- a-HfO$_2$ (6.7 OH/nm²), HfCl4 adsorbed on a full inhibitor layer of pyrrole (bound by pyrrole + OH* → C4H4N* + H2O; 3.3 per nm²), lateral cell area: 1.19 nm²: transition-state theory on r2SCAN+rVV10 (remark: not checked against measurements; one patch of a glass that a learned potential made; with estimated vibrations) Arrhenius activation energy of molecular desorption (250 °C) 0.92 eV, log10 of the prefactor of molecular desorption in s⁻¹ (250 °C) 18.2, log10 of the rate constant of molecular desorption in s⁻¹ (150 °C) 7.2, log10 of the rate constant of molecular desorption in s⁻¹ (250 °C) 9.3, log10 of the rate constant of molecular desorption in s⁻¹ (350 °C) 10.7
- a-SiO$_2$ (4.1 OH/nm²), tricarbonyl(1,3-cyclohexadiene)ruthenium adsorbed on a full inhibitor layer of butylphosphonic acid (bound by BuPO3H2 + OH* → PC4H10O3* + H2O; 3.4 per nm²), lateral cell area: 1.45 nm²: transition-state theory on r2SCAN+rVV10 (remark: not checked against measurements; one patch of a glass that a learned potential made; the slab has a lower form; with estimated vibrations) Arrhenius activation energy of molecular desorption (250 °C) 0.54 eV, log10 of the prefactor of molecular desorption in s⁻¹ (250 °C) 18.1, log10 of the rate constant of molecular desorption in s⁻¹ (150 °C) 11.6, log10 of the rate constant of molecular desorption in s⁻¹ (250 °C) 12.8
- bare W(110), MoOCl4 adsorbed on a full inhibitor layer of trimethoxy(propyl)silane (bound by Si(nPr)(OMe)3 → SiC5H13O2* + CH2O* + ½ H2; 2.0 per nm²), 1.48 nm² cell: transition-state theory on rev-vdW-DF2//r2SCAN+rVV10 (remark: not checked against measurements; each molecule is taken to wait as the bound ion; the adsorbed precursor is ionized, so this holds only at about one per cell; with estimated vibrations) Arrhenius activation energy of molecular desorption (400 °C) 2.33 eV, log10 of the rate constant of molecular desorption in s⁻¹ (250 °C) -5.9, log10 of the rate constant of molecular desorption in s⁻¹ (400 °C) -0.8, log10 of the rate constant of molecular desorption in s⁻¹ (550 °C) 2.3
- amorphous Si$_3$N$_4$ with surface densities of 4.3 NH$_2$ and 4.3 NH per nm², 1,2,4-triazole adsorbed, lateral cell area: 1.16 nm²: transition-state theory on optB88-vdW//r2SCAN+rVV10 (remark: not checked against measurements; one patch of a glass that a learned potential made; the slab has a lower form) Arrhenius activation energy of molecular desorption (250 °C) 1.03 eV, log10 of the rate constant of molecular desorption in s⁻¹ (150 °C) 4.8, log10 of the rate constant of molecular desorption in s⁻¹ (250 °C) 7.2, log10 of the rate constant of molecular desorption in s⁻¹ (350 °C) 8.8, log10 of the rate constant of molecular desorption in s⁻¹ (450 °C) 9.9